Task: estimate the r2SCAN meta-GGA result for Ba2AuZn4Ge3 (space group P-4m2).
Answer: ⟨V_Bader⟩(Ba) 25.5 Å³, ⟨V_Bader⟩(Au) 25.5 Å³, ⟨V_Bader⟩(Zn) 16.7 Å³ and ⟨V_Bader⟩(Ge) 25.0 Å³

Task: estimate the r2SCAN meta-GGA result for PbNaRb2F6 (space group I4/m).
Answer: Pb-site μ_spin magnitude (incl. SOC) 0.17 μB

Q: What does r2SCAN + spin-orbit coupling give for WO3 (space group Cmcm)?
A: The r2SCAN gap with SOC is 1.76 eV.
Experiment gives WO3 (P21/c) a band gap of 2.6 eV (n-type).

Task: estimate the r2SCAN+rVV10 result for AgAcSrSe3 (space group P2_1/m).
Answer: mean Bader charge on silver atoms 0.14 e, mean Bader charge on strontium atoms 1.54 e, mean Bader charge on actinium atoms 1.98 e and mean Bader charge on selenium atoms -1.22 e

Task: estimate the r2SCAN meta-GGA result for Al3Co2Mn (space group P4/mmm).
Answer: ⟨V_Bader⟩(Mn) 16.0 Å³, ⟨V_Bader⟩(Co) 18.4 Å³ and ⟨V_Bader⟩(Al) 6.5 Å³

Task: estimate the r2SCAN+U result for MgFe4P4O16 (space group Pm).
Answer: Curie transition temperature 66 K, mean-field transition temperature TMF 122 K, paramagnetic Curie–Weiss temperature -143 K, magnon band width 18 meV, spin wave stiffness D 194 meV Å² and exchange stiffness A 0.54 pJ/m

Q: What does r2SCAN meta-GGA give for Ru4Ce3Ge13 (space group P4_2mc)?
A: The ΔHf is -0.44 eV atom⁻¹.

Q: What does r2SCAN meta-GGA give for Hf3Zr2Co2 (space group C2/m)?
A: The Zr local moment is 0.04 μB and the Co local moment is 0.79 μB.

Task: estimate the r2SCAN meta-GGA result for In2Rh4NiMg (space group P4/mmm).
Answer: interband ε2 at 3 eV 11 and interband ε2 at 5 eV 6.7

Q: What does r2SCAN+rVV10 shifted to the HSE06 gap give for UTl2O2Cl4 (space group C2/m)?
A: The refractive index at 589 nm at 47° to the c axis is 1.99, the index of refraction along b at a wavelength of 589 nm is 2.04 and the index of refraction at 38° to the a-axis for a wavelength of 589 nm is 2.05.

Task: estimate the r2SCAN meta-GGA result for Pt2Rh2Re (space group I4/mmm).
Answer: mean Bader charge on rhenium atoms 0.48 e, mean Bader charge on rhodium atoms -0.09 e and mean Bader charge on platinum atoms -0.15 e

Q: What does r2SCAN+U give for Cu3K4Cl10 (space group I4/mmm)?
A: The net magnetic moment μ is 0.00 Bohr magnetons per atom.

Q: What does r2SCAN meta-GGA give for Zn2Pd3Ti (space group P4/mmm)?
A: The Fermi-level density of states is 0.36 per eV per atom.

Q: What does r2SCAN meta-GGA give for Ga5Sr5Si (space group P-6m2)?
A: The bulk modulus B is 41 GPa.

Q: What does r2SCAN+rVV10 shifted to the HSE06 gap give for C9H9NO2 (space group P-1)?
A: The index of refraction at 22° to the a-axis for a wavelength of 589 nm is 1.54, the refractive index at 589 nm at 28° to the c axis is 1.93 and the refractive index n at 27° from [010] (λ = 589 nm) is 1.99.

Q: What does r2SCAN meta-GGA give for Al4Au2Ca (space group Pnma)?
A: The n(Au 5d) per atom summed over filled states is 9.5, the mean energy of the filled gold 5d states measured from the Fermi level is -5.94 eV, the n(Al 3p) per atom summed over filled states is 2.4 and the mean energy of the filled aluminum 3p states measured from the Fermi level is -3.38 eV.

Task: estimate the r2SCAN+U result for FeZnF5 (space group P-1).
Answer: elastic stiffness C44 28.9 GPa, elastic stiffness C55 45.3 GPa, elastic stiffness C66 39.2 GPa, elastic stiffness C14 -14.9 GPa, elastic stiffness C15 12.7 GPa and elastic stiffness C16 -20.7 GPa

Q: What does r2SCAN+rVV10 shifted to the HSE06 gap give for C2H4CdCl2N4 (space group P21/c)?
A: The refractive index in the long-wavelength limit is 1.79, the high-frequency dielectric constant ε∞ is 3.22, the real refractive index (589 nm) is 1.82, the long-wavelength refractive-index anisotropy is 0.290, the birefringence Δn at 589 nm is 0.312 and the Vd is 37.

Q: What does r2SCAN meta-GGA give for Ti2SbS (space group R3m)?
A: The minimum titanium–sulfur bond distance d_min is 2.41 Å and the minimum titanium–antimony bond distance d_min is 2.82 Å.

Task: estimate the r2SCAN+rVV10 result for C14H28MnN2O12S2 (space group P-1).
Answer: electron effective mass for density of states calculations 3.1 m₀, CB effective density of states at room temperature 1.4e+20 cm^-3, energy offset of the next same-spin conduction band 0.27 eV, exchange splitting between the conduction band minima of the two spin channels 0.00 eV, density-of-states mass md* for holes 13 m₀ and effective density of states in the valence band at room temperature 1.2e+21 cm^-3

Q: What does r2SCAN+rVV10 give for C12H21NO4 (space group P1)?
A: The calculated bandgap is 5.18 eV.

Q: What does r2SCAN + spin-orbit coupling give for RaCdOTe (space group P63mc)?
A: The r2SCAN gap with SOC is 1.75 eV.

Task: estimate the r2SCAN+rVV10 result for UPaSrS6 (space group P-31c).
Answer: net magnetization 0.046 T

Q: What does r2SCAN meta-GGA give for In9Cu2Ca3 (space group Immm)?
A: The hyperbolic bandwidth is 0.00 eV and the average imaginary part of the interband relative permittivity (800–2500 nm) is 47.